DFT results

crystal, space group, system, functional, remark, result, experimental value
triclinic NbTaGa2Ba2O10, "P-1, no. 2", -, HLE16, -, mean electronic dielectric constant ε∞ 4.077; isotropically averaged refractive index n(λ → ∞) 2.019, -
SiO2, C2, +0.75% uniaxial strain along [100], EV93, -, mean electronic dielectric constant ε∞ 2.010; isotropically averaged refractive index n(λ → ∞) 1.418, "unstrained SiO2 (quartz, P3121): refractive index 1.544 (optical frequencies); unstrained SiO2 (α-quartz, P3121): electronic permittivity 2.4"
Fr2Ag3Au3S4, P-1, -, DFT-PBEsol, -, mean electronic dielectric constant ε∞ 5.471; isotropically averaged refractive index n(λ → ∞) 2.339, -
cubic InAuTi, "F-43m, no. 216", -, DFT-PBEsol, doubtful, mean electronic dielectric constant ε∞ 27.16; isotropically averaged refractive index n(λ → ∞) 5.212, -
monoclinic Au2RbKCs2P2, "Pm, no. 6", -, r2SCAN+D3(BJ)-ATM, doubtful, mean electronic dielectric constant ε∞ 6.196; isotropically averaged refractive index n(λ → ∞) 2.489, -
monoclinic Pb2SrCs2Se4, "C2/m, no. 12", "-1.5% biaxial strain in the (001) plane, other dimensions held", DFT-PBEsol, doubtful, mean electronic dielectric constant ε∞ 6.480; isotropically averaged refractive index n(λ → ∞) 2.546, -
GaAl3P3Sb, Pmm2, -, DFT-r2SCAN, doubtful, mean electronic dielectric constant ε∞ 8.739; isotropically averaged refractive index n(λ → ∞) 2.956, -
orthorhombic InScY2N4, "Pmmm, no. 47", -, AK13, -, mean electronic dielectric constant ε∞ 8.716; isotropically averaged refractive index n(λ → ∞) 2.952, -
BeCd3SeTe3, Amm2, -, DFT-r2SCAN, -, mean electronic dielectric constant ε∞ 7.132; isotropically averaged refractive index n(λ → ∞) 2.671, -
monoclinic Pb2ZrSrO7, "C2, no. 5", -, DFT-r2SCAN, doubtful, mean electronic dielectric constant ε∞ 5.566; isotropically averaged refractive index n(λ → ∞) 2.359, -
hexagonal HgCdO2, "P6_3/mmc, no. 194", -, r2SCAN+D3(BJ)-ATM, doubtful, mean electronic dielectric constant ε∞ 5.090; isotropically averaged refractive index n(λ → ∞) 2.256, -
tetragonal SnMg2GeP4, "I-4, no. 82", -, DFT-r2SCAN, -, mean electronic dielectric constant ε∞ 8.272; isotropically averaged refractive index n(λ → ∞) 2.876, -
monoclinic WMo3O12, "Cm, no. 8", -1.2% biaxial strain in the (001) plane, DFT-PBEsol, doubtful, mean electronic dielectric constant ε∞ 6.009; isotropically averaged refractive index n(λ → ∞) 2.451, -
InGaSTe2, Cc, -0.5% biaxial strain in the (001) plane, DFT-PBEsol, doubtful, mean electronic dielectric constant ε∞ 9.023; isotropically averaged refractive index n(λ → ∞) 3.004, -
monoclinic Hg3S2Se, "C2/c, no. 15", -, DFT-PBEsol, doubtful, mean electronic dielectric constant ε∞ 9.386; isotropically averaged refractive index n(λ → ∞) 3.064, -
orthorhombic InScN2, "Pmma, no. 51", -, DFT-PBEsol, doubtful, "mean electronic dielectric constant ε∞ 7.562; κl,avg (300 K) 22.28 W/(m K); average lattice thermal conductivity of the isotopically pure crystal at room temperature 22.31 W/(m K); isotropically averaged refractive index n(λ → ∞) 2.750", -
monoclinic Au3Na2KC6, "C2/m, no. 12", -, EV93, -, mean electronic dielectric constant ε∞ 4.209; isotropically averaged refractive index n(λ → ∞) 2.052, -
K6Au2Se3S, R3, -, r2SCAN+D3(BJ)-ATM, -, mean electronic dielectric constant ε∞ 3.491; isotropically averaged refractive index n(λ → ∞) 1.868; signed birefringence (nε − nω) 0.360, -
triclinic HgAgNaSiSeTe3, "P1, no. 1", -, DFT-r2SCAN, doubtful, mean electronic dielectric constant ε∞ 8.302; isotropically averaged refractive index n(λ → ∞) 2.881, -
monoclinic ScAg5F8, "C2/m, no. 12", -, DFT-PBEsol, doubtful, mean electronic dielectric constant ε∞ 3.565; isotropically averaged refractive index n(λ → ∞) 1.888, -
SrSeF6, C2/m, -, AM05, -, mean electronic dielectric constant ε∞ 2.232; isotropically averaged refractive index n(λ → ∞) 1.494, -
BaPO3, R3m, -, DFT-PBEsol, doubtful, mean electronic dielectric constant ε∞ 3.211; isotropically averaged refractive index n(λ → ∞) 1.792, -
Mg2CdZnSe4, P-4m2, +1% biaxial strain in the (110) plane, r2SCAN+D3(BJ), -, mean electronic dielectric constant ε∞ 5.215; isotropically averaged refractive index n(λ → ∞) 2.284, -
K2BaW2O8, R-3m, -, DFT-PBEsol, -, mean electronic dielectric constant ε∞ 3.034; isotropically averaged refractive index n(λ → ∞) 1.742; signed birefringence (nε − nω) -0.048, -